Calculated properties

Within r2SCAN, TiZnF6 [Fm-3m] is found to have a bulk modulus of 96 GPa.
CrAl2Li3O6 [C2/m] was studied in r2SCAN+U shifted to the HSE06 gap, where its refractive index at long wavelengths equals 1.78, its electronic permittivity equals 3.17, its refractive index at 589 nm equals 1.80, its birefringence at long wavelengths equals 0.069, its birefringence at 589 nm equals 0.074 and its Abbe number equals 58.